DFT results

An ordered monolayer of the carboxylic acid C12H24O2 (R-COOH → RCOO* + H*, R = undecyl, H* on a surface anion) on unpassivated (110) face of rutile-structured TiO2 (3.49 molecules/nm², 2 per cell) was studied in rev-vdW-DF2 (remark: this kind of calculation missed its lab check; sensitive to the slab's thickness), where its monolayer thickness (from the uncoated surface's top atom to the molecules', not counting H) equals 11.1 Å.

Within r2SCAN meta-GGA, a Ga atom (with a share of the trapped electrons; neighbours O at 1.87, 1.92 and 1.93 Å; nearest metal Ga at 2.50 Å; 1.6 Å from the defect) at an O vacancy with one H 2.2 Å away (charge -1; as H on metal; the missing O was bonded to 3 Ga; the metals nearest to the vacant site are Ga at 1.6 Å, Ga at 1.6 Å, Ga at 2.5 Å, Ga at 3.2 Å and Ga at 3.3 Å) in amorphous In-Ga-Zn oxide (In:Ga:Zn = 1:3:2) (remark: such values missed their lab check; a learned potential made the glass; metals trap two of the electrons, and in HSE06 such forms are almost never as stable as charge +1) is found to have a quadrupole coupling C_Q of ⁷¹Ga of -21.5 MHz and a field-gradient asymmetry η of 0.64.

polar Pca2₁ Hf0.5Zr0.5O2 with cation-site fractions of 12.5% La and 6.25% Mo (cell and ions relaxed to zero stress, single Hf13Zr13La4Mo2O64 SQS cell, single-domain state, 1 along the long axis, 3 along P measured from the fluorite phase) was studied in DFT (PBEsol) (remark: not checked against measurements), where its elastic constant C11 equals 262 GPa, its elastic constant C22 equals 323 GPa, its elastic constant C33 equals 325 GPa, its elastic constant C23 equals 124 GPa, its elastic constant C13 equals 93 GPa and its elastic constant C12 equals 114 GPa.

Within rev-vdW-DF2 on r2SCAN+rVV10 geometries, the reaction Si-N + HBr → Si-Br + H-N of one molecule with one Si-N bond in amorphous SiOCN network in which 11% of the atoms are hydrogen (simulation cell Si40O40N18C10H14) (one typical site, r(Si–N) = 1.73 Å, CN of attacked Si = 3 O + 1 N, CN of leaving N = 3 Si, θ(Si–N–Si) = 115°, 122° from the reacting bond) (remark: barely checked against measurements; the glass is a bond-switching model; probably about 0.2 eV too low, to judge by coupled cluster on molecules; the highest of 2 saddles) is found to have a transition-state energy (relative to the free gas and the empty glass) of 1.85 eV and an activation barrier (from the molecule's lowest state beside the bond) of 2.29 eV.

the surface reaction AlH(ads) → Al(ads) + H(ads) on Pt(111) was studied in harmonic transition-state theory on rev-vdW-DF2 (remark: this method missed its lab check on barriers; no saddle, as the path falls straight to the products), where its log10 of the forward rate constant in s⁻¹ (200 °C) equals 11.2, its log10 of the forward rate constant in s⁻¹ (300 °C) equals 11.6, its log10 of the forward rate constant in s⁻¹ (400 °C) equals 11.8 and its log10 of the backward rate constant in s⁻¹ (300 °C, per site at unit coverages) equals 11.3.

Within DFT (PBEsol), the band of the antisymmetric deformation of CH3 bonded to Ir (2 modes per cell) at the reacting site before the step Me* + H* → CH4 (earlier: CH4 dissociates at a bond to H) on bare iridium (111) substrate (1.0 nm² surface cell) (remark: such values missed their lab check in r2SCAN+rVV10) is found to have a harmonic wavenumber (intensity-weighted mean) of 1350 cm-1.

Within r2SCAN molecular dynamics, one impact of a neutral 35 eV Ar atom on initially bare Cu(111), after adding 9.1 Cl per nm² (incident along the normal, on a line that passes 0.84 Å from Cl 1.6 Å above the top and 0.17 Å from Cu 0.4 Å below the top, slab at 0 K, depths below the host's highest atom, negative above it) (remark: one trajectory, not a mean) is found to have a gain in potential energy (at 1 fs) of -0.01 eV, a gain in potential energy (at 6 fs) of 0.07 eV, a gain in potential energy (at 11 fs) of 0.97 eV, a gain in potential energy (at 16.2 fs) of 5.54 eV, a gain in potential energy (at 22.2 fs) of 13.01 eV and a gain in potential energy (at 29.8 fs) of 9.21 eV.

Within r2SCAN meta-GGA, Y on La's site next to interstitial O in hexagonal La2O3 in P-3m1 (charge +2, at a 4-fold site of O, C1 symmetry, atom: one of the defect's two O, with 1 O and 5 La as neighbours) (remark: the structure may be metastable in r2SCAN) is found to have an on-site force constant (stiffest axis, with all other atoms held) of 26.9 eV/Å², an on-site force constant (middle axis, with all other atoms held) of 5.16 eV/Å² and an on-site force constant (softest axis, with all other atoms held) of 3.38 eV/Å².

Within r2SCAN+rVV10//rev-vdW-DF2, crystalline Cr(C4H6)(CO)4, with C4H6 given by the SMILES C=CC=C (P-1 phase, molecular solid, 2 formula units in each primitive cell) (remark: the same calculation in rev-vdW-DF2 missed its lab check on differences between like compounds; melting and decomposition are ignored) is found to have a log10 of the vapor pressure in Pa (-25 °C) of -2.7, a log10 of the vapor pressure in Pa (25 °C) of 0.4, a log10 of the vapor pressure in Pa (75 °C) of 2.6 and a sublimation temperature at a vapor pressure of 1 Torr of 337 K.

Within r2SCAN molecular dynamics, one impact of a neutral 75 eV Ar atom on fluorinated m-HfO2(-111) (18.3 F/nm²) (vertical incidence, aimed 0.1 Å from the highest Hf, line passing 0.54 Å from an F at z = +1.8 Å and 0.10 Å from an Hf at z = 0 (z up from the top), slab 0 K, at the projectile's peak force) (remark: one trajectory, not a mean) is found to have a force on the projectile of 53.4 eV/Å, a distance from the projectile to the nearest F atom of 1.24 Å, a depth of the projectile (below the host's highest atom, negative above it) of -2.63 Å and a kinetic energy of the projectile of 45.13 eV.

Within r2SCAN meta-GGA, O on N's site with added H near the interface of pseudomorphic Al0.25Ga0.75N on GaN(0001) (3.4 Å into the Al0.25Ga0.75N from interface 1, the Ga face, (0001), of GaN against Al0.25Ga0.75N) (remark: one site in one model; its depth differs with its charge; the same calculation in HSE06 missed its lab check) is found to have a transition level above valence band of GaN (+2/0) of 1.84 eV.

Within HSE06 on r2SCAN geometries, Ce-substituted ZnO (P63mc, Zn-site dopant fraction 2.78%, dopant concentration 1.2×10²¹ cm⁻³) (periodic neutral dopants, r2SCAN lattice of the undoped material, dopant site symmetry m, SOC not included) (remark: this method missed its lab check; another form is close in energy, and other methods may prefer it) is found to have a calculated change in the band gap (undoped host with as many electrons in jellium) of -0.136 eV, a rise of the absorption edge (undoped host with as many electrons in jellium) of 1.223 eV, an optical effective mass (undoped host with as many electrons in jellium) of 0.437 m_e and a unscreened plasma energy (undoped host with as many electrons in jellium) of 1.93 eV.

A tin–magnesium defect pair (SnSi–MgSi) in alpha-quartz SiO2 in P3221 (charge -1, spin 1/2, about C1 symmetry, nucleus: Si with 4 O at 1.61 to 1.62 Å, 5.42 Å from the atom with the most spin) was studied in r2SCAN on HSE06 geometries (remark: HSE06, which gave the structure, may spread the hole too far), where its net spin on the atom (in its Voronoi cell) equals 0.000 electrons.

Within PBEsol on HSE06 geometries, a platinum-on-zirconium substitution (PtZr) in monoclinic ZrO2 in P21/c (charge +1, spin 1/2, about C1 symmetry, nucleus: Zr with 7 O at 2.04 to 2.34 Å, 2.34 Å from the atom with the most spin) is found to have a net spin on the atom (in its Voronoi cell) of -0.005 electrons.

A C atom (in a molecule with no bond to the surface; bonded to 2 C and 2 Co) of intact adsorbed dicobalt hexacarbonyl tert-butylacetylene on β-Si3N4(0001) with 6.0 NH2 and 6.0 NH per nm² (coverage 0.67 per nm²) was studied in r2SCAN on r2SCAN+rVV10 geometries (remark: less sure, as electrons probably drifted into a level that the hole pulls down), where its Bader charge of C (with the core hole, counting its charge) equals -1.20 e and its adsorbate's gain of Bader electrons with the core hole (which overstates the charge transfer) equals 0.06.

Dissolved Sc in ZrSi2 in Cmcm (chemical-potential range limited by precipitation of the pure elements or by vacancies forming spontaneously, without other compounds as competing phases) was studied in RPBE on r2SCAN geometries (remark: the same calculation in r2SCAN missed its lab check), where its equilibrium activation energy of diffusion by Zr vacancies, from its most stable site (Zr-rich) equals 7.93 eV and its equilibrium activation energy of diffusion by Zr vacancies, from its most stable site (Si-rich) equals 6.27 eV.

Within harmonic transition-state theory on optB88-vdW//rev-vdW-DF2, the reaction Ni(CO)4* → Ni(CO)3* + CO* on Ni-terminated δ-Ni2Si(100) (axes b < a < c) precovered with 4.8 I per nm² (supercell area of 1.05 nm²) (remark: the same calculation in rev-vdW-DF2 missed its lab check on clean surfaces' barriers; the layer rearranges into a higher form than its reference, and a lower one may exist; it may split as it lands; the saddle has no imaginary mode on a rigid slab; may be too fast, as any rise to the separated fragments isn't counted) is found to have a log10 of the forward rate constant in s⁻¹ (200 °C) of 12.2, a log10 of the forward rate constant in s⁻¹ (300 °C) of 12.3 and a log10 of the forward rate constant in s⁻¹ (400 °C) of 12.3.

Within HISS, near-interfacial O_i defect in an a-HfO2/a-InGa3Zn2O8 stack (1.0 Å into amorphous InGa3Zn2O8 from interface 2, bonded to 1 Hf + 1 In + 2 O at charge +2 and to 2 Hf + 1 In at charge -2) (remark: one site in one model; not converged with the cell's size; the same calculation in HSE06 missed its lab check) is found to have an effective correlation energy U (charge +1) of 0.76 eV.

the splitting of N2H4* into 2 NH2* on the ruthenium (10-15) facet bearing an acetylacetonate (acac) adlayer of 1.8 ligands per nm² (1.69 nm² cell, acac: acetylacetonate) was studied in r2SCAN+rVV10//rev-vdW-DF2 (remark: the same calculation in rev-vdW-DF2 missed its lab check on clean surfaces' barriers; the clean surface's cell may differ in width), where its energy of the transition state less that on the clean surface, both relative to the gas equals -0.42 eV.

An In atom (neighbours O at 2.01, 2.04, 2.09 and 2.19 Å; nearest metal In at 3.25 Å; 2.42 Å from the defect) at an O vacancy (charge +2; the missing O was bonded to 3 In; nearest metals In at 2.3 Å, In at 2.4 Å, In at 2.4 Å, In at 3.2 Å and In at 3.5 Å) in amorphous In-Zn oxide (In:Zn = 5:1) was studied in r2SCAN ΔSCF (remark: not checked against measurements; a learned potential made the glass; without the cell's charged background, about 0.2 eV higher per unit of positive charge), where its core-level In 3d binding-energy shift (relative to its element's mean in the defect-free film) equals 0.52 eV.

Within transition-state theory on HSE06-D3(BJ)//r2SCAN+rVV10, the reaction B(C2H5)3(g) + NH2* → NH(B(C2H5)2)* + C2H6(g) (exchange with a surface group; the two bonds swap partners) at a surface Al atom on AlN(0001) with H covering the rest of the surface (H on three top atoms in four, a neighbouring Al bears H, 1.00 nm² cell) (remark: not checked against measurements; the surface rearranged as it relaxed) is found to have a log10 of the rate constant of crossing the barrier in s⁻¹ (from the adsorbed state, 1100 °C) of 8.2, a log10 of the rate constant of crossing the barrier in s⁻¹ (from the adsorbed state, 1350 °C) of 9.0 and a log10 of the rate constant of crossing the barrier in s⁻¹ (from the adsorbed state, 1600 °C) of 9.6.

AlBrCl2(ads) → AlCl2(ads) + Br(ads) on Al-terminated D023-ZrAl3(110) was studied in optB88-vdW//rev-vdW-DF2 (remark: the same calculation in rev-vdW-DF2 missed its lab check), where its activation barrier from the adsorbed reactant equals 0.08 eV and its energy of the transition state relative to the gas-phase reactant equals -2.16 eV.

the gas-phase protolysis MoO2F2 + H2O2 → MoO2(OOH)F + HF was studied in PW6B95-D3(BJ)//ωB97X-D3(BJ) (remark: the same calculation in ωB97M-V missed its lab check on transition metals' reaction enthalpies), where its reaction enthalpy at 298 K equals 10.8 kJ/mol.

Ir on Nb's site at the 1/2⟨111⟩ screw dislocation in Nb in Im-3m (b = 1/2⟨111⟩, line direction ⟨111⟩, defect spacing of 8.5 Å along the line) was studied in DFT (PBEsol), where its distance from Ir to its nearest atom (at the core) equals 2.73 Å, its Löwdin charge of Ir (at the core) equals 0.27 e, its distance of its best site from the core's centre equals 8.9 Å and its excess Voronoi volume of its best site in the clean core equals -0.6 %.

Within r2SCAN+rVV10, hexafluorobutadiene adsorbed on bare Pd(111) (coverage 0.95 per nm², intact) is found to have a deformation energy of the surface of 0.09 eV, a deformation energy of the adsorbate of 5.59 eV, an interaction energy of the deformed adsorbate and surface of -8.45 eV and a nonlocal dispersion term of the adsorption energy of -0.70 eV.

Within r2SCAN meta-GGA, iridium interstitial in amorphous GeS2 (lowest-energy site per supercell, averaged over supercells) (remark: not checked against measurements; a learned potential made the glass; the guest binds to a flaw of the glass in some cells; charge or spin leaves the guest in some cells; a charge between them is left out, as it didn't stay on the guest; inside a band) is found to have a transition level above valence band (+3/+1) of -0.48 eV.

A beryllium–indium defect pair (Be_i–In_Ga) in wurtzite GaN in P63mc (charge +2, Cs symmetry, local vibrational mode: the 2nd highest of 5) was studied in PBEsol at r2SCAN's lattice, where its harmonic wavenumber equals 817 cm-1.

the surface dissociation step N(CH3)3* + * → CH3N(CH2)CH3* + H* on Al/Ru-terminated RuAl(110) was studied in RPBE//rev-vdW-DF2, where its activation barrier from the adsorbed reactant equals 0.77 eV and its energy of the transition state relative to the gas-phase reactant equals 0.63 eV.

Within HSE06 on r2SCAN+rVV10 geometries, non-polar orthorhombic (Pbcn) ZrO2 with N on 3.12% of the anion sites and Cl on 3.12% of the anion sites (relaxed lattice, Zr32O60N2Cl2 simulation cell) (remark: not checked against measurements) is found to have an energy relative to the polar Pca21 phase of 2.3 meV per formula unit.

Within r2SCAN+rVV10, the reaction Si-Si + HCl → Si-Cl + H-Si of one molecule with one Si-Si bond in silicon-rich a-SiN:H ([H] = 13 at.%, cell composition Si52N56H16) (single Si–Si bond (2.43 Å) chosen for a low TS energy, attacked Si with 3 N and 1 Si neighbours, leaving Si with 1 H, 2 N and 1 Si neighbours at angles of 106°, 110° and 117° to the bond) (remark: the glass is a bond-switching model; other bonds change too; the attacked bond doesn't fully break) is found to have a zero-point correction to the reaction energy (from the free gas and the empty glass) of 0.16 eV.

A Ga atom (with a share of the trapped electrons; neighbours O at 1.87, 1.95 and 2.01 Å; nearest metal Zn at 2.49 Å; 1.68 Å from the defect) at an O vacancy (charge 0; the missing O was bonded to 2 Ga and 1 Zn; nearest metals Zn at 1.6 Å, Ga at 1.7 Å, Ga at 2.4 Å, Ga at 3.1 Å and Ga at 3.2 Å) in amorphous ternary oxide containing gallium and zinc in a mole ratio of 2 to 1 was studied in HSE06 ΔSCF on r2SCAN geometries (remark: not checked against measurements; a learned potential made the glass), where its core-level Ga 2p binding-energy shift (relative to its element's mean in the defect-free film) equals -0.64 eV.

An O vacancy (charge 0) in reduced-density amorphous InGaZnO4 (ρ = 5.24 g cm⁻³) was studied in r2SCAN meta-GGA (remark: not checked against measurements; a learned potential made the glass; with the core hole its sign may differ; some sites aren't minima in HSE06; some sites include a lasting rearrangement of the glass), where its initial-state O 1s binding-energy shift (averaged over the O within 4 Å of the defect, relative to the same atoms without it, mean over 33 sites) equals -0.02 eV, its initial-state O 1s binding-energy shift (averaged over the O within 4 Å of the defect, relative to the same atoms without it, lowest of 33 sites) equals -0.27 eV, its initial-state O 1s binding-energy shift (averaged over the O within 4 Å of the defect, relative to the same atoms without it, highest of 33 sites) equals 0.14 eV and its scatter (1σ) of the initial-state O 1s binding-energy shift (among 33 sites, each averaged over the O within 4 Å of the defect, relative to the same atoms without it) equals 0.11 eV.